First-principles data

r2SCAN with HSE06's shift run on non-crystalline GaGeSbTe (atomic ratio Ga:Ge:Sb:Te = 10:18:15:57) (remark: a learned potential made the glass) finished: refractive index at 1550 nm = 4.393
r2SCAN with HSE06's shift run on amorphous Ti75Pb25 oxide (remark: a learned potential made the glass) finished: computed Tauc gap = 3.57 eV, refractive index at 633 nm = 2.426
r2SCAN with HSE06's shift run on amorphous Ge20Se55Te25 (remark: a learned potential made the glass) finished: refractive index at 1550 nm = 2.937
r2SCAN with HSE06's shift run on non-crystalline GeSbSe (atomic ratio Ge:Sb:Se = 42:26:32) (remark: a learned potential made the glass) finished: refractive index at 1550 nm = 4.589
r2SCAN with HSE06's shift run on amorphous Si38H35N27 at 2.561 g/cm³ (remark: a learned potential made the glass; this method failed a lab check: refractive index) finished: refractive index at 633 nm = 2.532
r²SCAN run on a-NiFeHf (atomic ratio Ni:Fe:Hf = 49:40:11) (remark: a learned potential made the glass) finished: density = 9.502 g/cm³, mean coordination = 12.2, mean bond length = 2.588 Å, formation energy = -0.0650 eV/atom
r2SCAN+rVV10 run on non-crystalline Zr–Hf–La–Ti–O (9.7 at.% Zr, 9.4 at.% Hf, 8 at.% La, 7.6 at.% Ti and 65.3 at.% O) (remark: a learned potential made the glass) finished: density = 6.487 g/cm³, Young's modulus = 124 GPa, mean coordination of the cations = 6.48, mean bond length = 2.189 Å, formation energy = -3.65 eV/atom
r2SCAN with HSE06's shift run on non-crystalline Hf–Nb–O (16.4 at.% Hf, 14.5 at.% Nb and 69.1 at.% O) (remark: a learned potential made the glass) finished: computed Tauc gap = 4.27 eV, refractive index at 633 nm = 2.138
r2SCAN with HSE06's shift run on amorphous Si64Al20Ge16 oxide (remark: a learned potential made the glass) finished: computed Tauc gap = 5.46 eV, refractive index at 633 nm = 1.511
r²SCAN run on amorphous Si40B36Al24 oxynitride with 30% N (remark: a learned potential made the glass) finished: static dielectric constant = 5.78
r2SCAN+rVV10 run on non-crystalline B3N2 (2.585 g/cc) (remark: a learned potential made the glass) finished: Young's modulus = 348 GPa, mean coordination = 3.63, mean bond length = 1.561 Å, formation energy = -0.666 eV/atom, pressure = 0.65 GPa
r2SCAN+rVV10 run on non-crystalline BN (2.735 g/cc) (remark: a learned potential made the glass) finished: Young's modulus = 342 GPa, mean coordination = 3.28, mean bond length = 1.486 Å, formation energy = -0.969 eV/atom, pressure = 4.2 GPa
r2SCAN+rVV10 run on non-crystalline Si–B–O–N (23.9 at.% Si, 15.9 at.% B, 37.3 at.% O and 22.9 at.% N) (remark: a learned potential made the glass) finished: density = 2.319 g/cm³, Young's modulus = 89.7 GPa, mean coordination of the cations = 3.58, mean bond length = 1.588 Å, formation energy = -2.02 eV/atom
r2SCAN with HSE06's shift run on non-crystalline Zn–Si–W–Ga–O (16.5 at.% Zn, 11 at.% Si, 7.3 at.% W, 1.8 at.% Ga and 63.3 at.% O) (remark: a learned potential made the glass) finished: computed Tauc gap = 4.49 eV, refractive index at 633 nm = 1.776
r2SCAN+rVV10 run on non-crystalline Si–K–Na–O (23.4 at.% Si, 13 at.% K, 6.9 at.% Na and 56.7 at.% O) (remark: a learned potential made the glass) finished: density = 2.384 g/cm³, Young's modulus = 40.3 GPa, mean coordination of the cations = 4.92, mean bond length = 2.231 Å, formation energy = -2.74 eV/atom
a learned potential run on non-crystalline Ta–Si–Y–O–N (14.7 at.% Ta, 12.8 at.% Si, 9.2 at.% Y, 38 at.% O and 25.3 at.% N) finished: density = 5.861 g/cm³, number density = 73.67 atoms/nm³, mean coordination of the cations = 5.215